DFT results

tetragonal BSi₂P [I-42d] by HSE06 -> calculated smallest direct gap 1.025 eV